{"formula": "rutile tin dioxide", "case": "point defect Os_{Sn}, charge +1, spin 3/2, about D2h symmetry, nucleus: Os with 6 O at 1.96 to 1.98 Å, part of the defect and with the most spin", "xc": "PBEsol on HSE06 geometries", "remark": "transition-metal guests' couplings missed their lab check; the orbital term is left out, and may be large; the isotropic part lacks core polarization", "¹⁸⁹Os anisotropic hyperfine parameter b (A_∥ = a + 2b) [MHz]": 3.07}
{"formula": "alpha-Al2O3", "sg": "R-3c", "case": "Os on Al's site, charge +2, spin 3/2, about C3 symmetry, nucleus: Os with 6 O at 1.91 to 1.96 Å, part of the defect and with the most spin", "xc": "PBEsol on HSE06 geometries", "remark": "transition-metal guests' couplings missed their lab check; the orbital term is left out, and may be large; the isotropic part lacks core polarization", "¹⁸⁹Os anisotropic hyperfine parameter b (A_∥ = a + 2b) [MHz]": 0.95}